ordered Mg0.25Zn0.75GeO3 [C2, No. 5]
functional: HSE06
remark: doubtful: it includes the strain energy of another functional's geometry
energy of mixing from MgGeO3 and ZnGeO3 in the C2/c structure: -1.918 meV/atom

MgZnGe2O6 [C2/c]
functional: HSE06
remark: doubtful: it includes the strain energy of another functional's geometry
energy of mixing from MgGeO3 and ZnGeO3 in the C2/c structure: -3.619 meV/atom